Calculated properties

α-cristobalite SiO2(101) with 4.9 single silanols per nm², band of the symmetric C-H stretch of CH3 bonded to Al (one mode per cell) at the reacting site after the step O-SiMe3* + AlMe2(OiPr) → O-AlMe(OiPr)* + SiMe4 (earlier: SiMe3(NMe2) binds at O-H and loses NMe2 as HNMe2), 1.6 nm² cell by PBEsol (remark: such values missed their lab check in r2SCAN+rVV10; the product may have lower forms) => band position (harmonic approximation) 2943 1/cm
β-Si3N4(0001) with 6.0 NH2 and 6.0 NH per nm², band of the Si-N stretch of NH2 bonded to Si (3 modes per cell) at the reacting site before the step N-H* + Hf(OMe)4 → N-Hf(OMe)3* + MeOH, 1.5 nm² cell by PBEsol (remark: such values missed their lab check in r2SCAN+rVV10) => harmonic vibrational frequency (intensity-weighted average) 821 1/cm
amorphous InGaZnO4 surface carrying 6.9 × 10¹⁴ OH/cm², band of the rock of CH3 bonded to Si (the 3rd highest in wavenumber of 3 such; one mode per cell) at the reacting site after the step O-H* + SiMe3(NMe2) → O-SiMe3* + HNMe2, cell area 1.2 nm² by rev-vdW-DF2 (remark: such values missed their lab check in r2SCAN+rVV10; one small patch, and a learned potential made the glass; the product may have lower forms) => band position (harmonic approximation) 641 1/cm
amorphous HfO2 surface carrying 6.7 × 10¹⁴ OH/cm², band of the O-H stretch of OH bonded to two Hf (the higher in wavenumber of 2 such; one mode per cell) at the reacting site before the step O-H* + O-HfCl3* → (O)2HfCl2* + HCl (earlier: HfCl4 binds at O-H and loses Cl as HCl), cell area 1.2 nm² by r2SCAN+rVV10 (remark: such values missed their lab check in r2SCAN+rVV10; one small patch, and a learned potential made the glass) => band position (harmonic approximation) 3806 1/cm, anharmonic vibrational frequency in the Morse approximation 3620 1/cm, ν̃_harm with H replaced by ²H 2770 1/cm
bare rutile TiO2(110), band of the skeletal bend at Ti bonded to six O (mixed with the symmetric Hf-O stretch of O bonded to Hf and two Ti; one mode per cell) at the reacting site after the step HfCl4 → HfCl3* + Cl*, cell area 1.1 nm² by rev-vdW-DF2 (remark: such values missed their lab check in r2SCAN+rVV10; the product may have lower forms) => band position (harmonic approximation) 690 1/cm
ruthenium(0001) carrying a quarter monolayer of oxygen in hcp hollows, (2×2), band of the up-and-down vibration of H bonded to three Ru (one mode per cell) at the reacting site after the step MeOH → OMe* + H* (MeOH dissociates at a bond to H), cell area 1.0 nm² by PBEsol (remark: such values missed their lab check in r2SCAN+rVV10; the product may have lower forms) => band position (harmonic approximation) 1170 1/cm
bare InP(110) surface with no adsorbates, band of the C-H stretch of CH3 bonded to N (the higher in wavenumber of 2 such; one mode per cell) at the reacting site after the step SiMe3(NMe2) → SiMe3* + NMe2*, cell area 1.5 nm² by r2SCAN+rVV10 (remark: the product may have lower forms) => band position (harmonic approximation) 2951 1/cm, anharmonic vibrational frequency in the Morse approximation 2820 1/cm, ν̃_harm with H replaced by ²H 2182 1/cm
CaF2 [Fm-3m], Y on Ca's site next to interstitial H, charge 0, C4v symmetry, local vibrational mode: the highest of 3, mainly a stretch of Y-H by HSE06 at r2SCAN's lattice => harmonic wavenumber ν̃ 1068 1/cm
4H-SiC, vanadium replacing silicon adjacent to magnesium replacing silicon, 4H polytype, charge 0, Cs symmetry, local vibrational mode: the highest of 3, mostly of atoms other than the defect's Mg, in a phonon gap by RPBE at r2SCAN's lattice (remark: its lab check passed, but had no case like this) => vibrational wavenumber in the harmonic approximation using a cell with 96 sites and a single k point 674 1/cm
(2×1)-reconstructed Si(100) surface with each dimer capped by one NH2 and one H and all NH2 on the same side of the row, band of the twist of NH2 bonded to Hf and Si (one mode per cell) at the reacting site after the step N-H* + Hf(NEtMe)4 → N-Hf(NEtMe)3* + HNEtMe, cell area 1.2 nm² by rev-vdW-DF2 (remark: the product may have lower forms) => band position (harmonic approximation) 921 1/cm
Ge(100)-(2×1), with one Cl on each dimer atom, band of the Ge-Cl stretch of Cl bonded to Ge (8 modes per cell), 1.3 nm² cell by r2SCAN+rVV10 => harmonic vibrational frequency (intensity-weighted average) 417 1/cm
Ir(111) with a (2×2) O adlayer at quarter-monolayer coverage in fcc hollows, band of the bend of CH bonded to two C and Ru (mixed with the twist of CH2 bonded to two C; C-C stretch of CH bonded to two C and Ru; the 3rd highest in wavenumber of 6 such; 5 modes per cell) at the reacting site after the step Ru(EtCp)2 → C14H17Ru* + H* (Ru(EtCp)2 dissociates at a C-H bond of an ethyl's CH3), cell area 1.0 nm² by rev-vdW-DF2 (remark: such values missed their lab check in r2SCAN+rVV10; the product may have lower forms) => harmonic vibrational frequency (intensity-weighted average) 1214 1/cm